Crystal & Space group & Case & Method & Remark & Result \\
\hline
Sc2Au2C & R-3m & - & PBEsol & - & density of states within about 0.2 eV of the Fermi level 0.266 states/eV per atom; shear modulus (Hill average) 42.02 GPa; Young's modulus (Hill average) 112.9 GPa; elastic constant C11 157.7 GPa; elastic constant C12 85.31 GPa; elastic constant C13 96.14 GPa \\
LaCuSi$_3$ & I4mm, no. 107 & - & PBEsol & - & density of states within about 0.2 eV of the Fermi level 0.414 states/eV per atom \\
CuAlSn$_2$O$_6$ & R3, no. 146 & - & r²SCAN+rVV10 & doubtful: the average over energy may be far from the value at the Fermi level itself, and can even change the other way & density of states within about 0.2 eV of the Fermi level 0.644 states/eV per atom \\
CaZn$_2$Si$_2$ & P6$_3$/mmc, no. 194 & - & HISS & doubtful & density of states within about 0.2 eV of the Fermi level 0.346 states/eV per atom \\
TiVS$_2$Te$_2$ & P$\bar{6}$m2, no. 187 & on the lattice of TiMoS2Te2 & HSE06 & - & density of states within about 0.2 eV of the Fermi level 0.324 states/eV per atom; spin polarisation near the Fermi level -79.99 %; largest spin moment on one atom 1.538 μB \\
Nb$_2$VMoC$_4$ & R3m, no. 160 & - & HSE06 & - & density of states within about 0.2 eV of the Fermi level 0.265 states/eV per atom \\
PdPbS$_4$ & C2/m, no. 12 & - & rVV10 & - & density of states within about 0.2 eV of the Fermi level 0.076 states/eV per atom; shear modulus (Hill average) 19.37 GPa; Young's modulus (Hill average) 51.22 GPa; Poisson's ratio (Hill average) 0.322 \\
BaPdAg$_2$ & R$\bar{3}$m, no. 166 & - & r²SCAN & - & density of states within about 0.2 eV of the Fermi level 0.446 states/eV per atom; mean Fermi velocity 6.030 10⁵ m/s; Drude plasma energy (mean over directions) 4.517 eV; Drude plasma energy (in the basal plane) 5.102 eV; Drude plasma energy (along c) 3.025 eV; resistivity times mean free path, ρλ (mean over directions) 17.82 10⁻¹⁶ Ω m² \\
ScZrAl & P4/nmm, no. 129 & - & r²SCAN & - & density of states within about 0.2 eV of the Fermi level 0.737 states/eV per atom; Drude plasma energy (mean over directions) 3.131 eV; Drude plasma energy (in the basal plane) 3.592 eV; Drude plasma energy (along c) 1.898 eV; resistivity times mean free path, ρλ (mean over directions) 17.93 10⁻¹⁶ Ω m²; resistivity times mean free path, ρλ (in the basal plane) 13.90 10⁻¹⁶ Ω m² \\
NbPt & P4/mmm & on the lattice of NbRh & PBEsol & - & density of states within about 0.2 eV of the Fermi level 0.697 states/eV per atom; mean Fermi velocity 5.933 10⁵ m/s \\
Mg$_7$Ga & Fm$\bar{3}$m, no. 225 & - & r²SCAN-L & - & density of states within about 0.2 eV of the Fermi level 0.421 states/eV per atom \\
Y$_4$PSb$_3$ & Cmmm, no. 65 & - & PBEsol & - & density of states within about 0.2 eV of the Fermi level 0.152 states/eV per atom \\
Zr2S3Te & P3m1 & +1% biaxial strain in the (0001) plane, other dimensions held & LAK & - & density of states within about 0.2 eV of the Fermi level 0.188 states/eV per atom \\
VRuPtAu & Pmmm & +3% biaxial strain in the (100) plane, other dimensions held & r²SCAN+D3(BJ)-ATM & doubtful & density of states within about 0.2 eV of the Fermi level 0.782 states/eV per atom; mean Fermi velocity 2.993 10⁵ m/s; spin polarisation near the Fermi level 79.70 %; largest spin moment on one atom 1.880 μB; energy relative to the unstrained cell 35.81 meV/atom; mean in-plane stress, positive in tension 11.77 GPa \\
MoP & P$\bar{6}$m2, no. 187 & -3% biaxial strain in the (11-20) plane & mTASK & - & density of states within about 0.2 eV of the Fermi level 0.365 states/eV per atom; mean Fermi velocity 6.597 10⁵ m/s \\
Cu4Al & C2/m & - & PBEsol & - & density of states within about 0.2 eV of the Fermi level 0.295 states/eV per atom; Drude plasma energy (mean over directions) 8.444 eV; resistivity times mean free path, ρλ (mean over directions) 7.394 10⁻¹⁶ Ω m² \\
Cu$_2$Ge$_2$STe$_3$ & R3m, no. 160 & - & r²SCAN & doubtful & density of states within about 0.2 eV of the Fermi level 0.506 states/eV per atom \\
CuSnAsSe & R3m & - & PBEsol & - & density of states within about 0.2 eV of the Fermi level 0.112 states/eV per atom; shear modulus (Hill average) 25.03 GPa; Young's modulus (Hill average) 66.34 GPa; elastic constant C11 102.9 GPa; elastic constant C12 49.24 GPa; elastic constant C13 37.11 GPa \\
CoPdSi & F$\bar{4}$3m, no. 216 & - & r²SCAN & - & density of states within about 0.2 eV of the Fermi level 0.569 states/eV per atom; mean Fermi velocity 4.932 10⁵ m/s; Drude plasma energy (mean over directions) 5.610 eV; resistivity times mean free path, ρλ (mean over directions) 9.073 10⁻¹⁶ Ω m² \\
Ga3AsSb2 & P3m1 & at 2 GPa & r²SCAN & - & density of states within about 0.2 eV of the Fermi level 0.018 states/eV per atom \\
L12 Ni$_3$Sn & - & +3% biaxial strain in the (001) plane, other dimensions held & revTPSS & - & density of states within about 0.2 eV of the Fermi level 0.710 states/eV per atom; mean Fermi velocity 1.453 10⁵ m/s; energy relative to the unstrained cell 27.30 meV/atom; mean in-plane stress, positive in tension 11.14 GPa \\
Zr$_6$AgP$_2$ & P$\bar{6}$2m, no. 189 & - & rMS-RPBEl & - & density of states within about 0.2 eV of the Fermi level 0.854 states/eV per atom \\
Zr2PdAl3 & R-3m & - & PBEsol+SOC & - & density of states within about 0.2 eV of the Fermi level 0.991 states/eV per atom \\
Sn$_2$SiGe$_3$ & P3m1, no. 156 & - & HSE06 & - & density of states within about 0.2 eV of the Fermi level 0.018 states/eV per atom; shear modulus (Hill average) 42.84 GPa; Young's modulus (Hill average) 104.6 GPa; elastic constant C11 123.0 GPa; elastic constant C12 33.69 GPa; elastic constant C13 27.81 GPa \\